First-principles data

Al(C$_2$H$_5$)$_2$F adsorbed on the Al-terminated NiAl(100) surface by detailed balance with unit sticking on optB88-vdW//rev-vdW-DF2 (remark: the same calculation in rev-vdW-DF2 missed its lab check on binding energies; some starts fell apart, so it may be short-lived) -> log10(k$_d$/s⁻¹) for desorption at 200 °C -3.9, log10(k$_d$/s⁻¹) for desorption at 300 °C 0.0, log10(k$_d$/s⁻¹) for desorption at 400 °C 2.7
cyclo[CH$_2$CH$_2$CH$_2$CH$_2$CH$_2$CH$_2$CHCH] adsorbed on an Al/Cu-terminated θ-CuAl$_2$(101) slab by detailed balance with unit sticking on optB88-vdW//rev-vdW-DF2 (remark: the same calculation in rev-vdW-DF2 missed its lab check on binding energies) -> log10(k$_d$/s⁻¹) for desorption at 200 °C 9.3, log10(k$_d$/s⁻¹) for desorption at 300 °C 10.6, log10(k$_d$/s⁻¹) for desorption at 400 °C 11.4
cyclo-C(CO)CHCHCHCH adsorption structure on Rh(100) by detailed balance with unit sticking on optB88-vdW//rev-vdW-DF2 (remark: the same calculation in rev-vdW-DF2 missed its lab check on binding energies) -> log10(k$_d$/s⁻¹) for desorption at 200 °C -21.6, log10(k$_d$/s⁻¹) for desorption at 300 °C -14.6, log10(k$_d$/s⁻¹) for desorption at 400 °C -9.8
CH3OH adsorbed on Al-terminated D023-ZrAl3(110) by detailed balance with unit sticking on rev-vdW-DF2 (remark: this method missed its lab check on binding energies) -> log10(k$_d$/s⁻¹) for desorption at 200 °C 8.4, log10(k$_d$/s⁻¹) for desorption at 300 °C 9.6, log10(k$_d$/s⁻¹) for desorption at 400 °C 10.5
CH$_2$NH adsorbed on the Al-terminated Ni$_2$Al$_3$(10$\bar{1}$1) surface by detailed balance with unit sticking on rev-vdW-DF2 (remark: this method missed its lab check on binding energies) -> log10(k$_d$/s⁻¹) for desorption at 200 °C -9.5, log10(k$_d$/s⁻¹) for desorption at 300 °C -4.7, log10(k$_d$/s⁻¹) for desorption at 400 °C -1.4
Ir(acac)(CO)2 adsorbed on Ir(100), acac: acetylacetonate by detailed balance with unit sticking on RPBE//rev-vdW-DF2 (remark: the same calculation in rev-vdW-DF2 missed its lab check on binding energies) -> log10(k$_d$/s⁻¹) for desorption at 200 °C 8.1, log10(k$_d$/s⁻¹) for desorption at 300 °C 10.0, log10(k$_d$/s⁻¹) for desorption at 400 °C 11.3
Ni(PF$_3$)$_4$ adsorbed on NiSi(111) exposing both Ni and Si atoms by detailed balance with unit sticking on rev-vdW-DF2 (remark: this method missed its lab check on binding energies) -> log10(k$_d$/s⁻¹) for desorption at 200 °C 12.0, log10(k$_d$/s⁻¹) for desorption at 300 °C 12.8, log10(k$_d$/s⁻¹) for desorption at 400 °C 13.3
SiHF3 adsorbed on Si-terminated ZrSi2(021) (axes c < a < b) by detailed balance with unit sticking on r²SCAN+rVV10//rev-vdW-DF2 (remark: the same calculation in rev-vdW-DF2 missed its lab check on binding energies) -> log10(k$_d$/s⁻¹) for desorption at 200 °C 13.0, log10(k$_d$/s⁻¹) for desorption at 300 °C 13.2, log10(k$_d$/s⁻¹) for desorption at 400 °C 13.4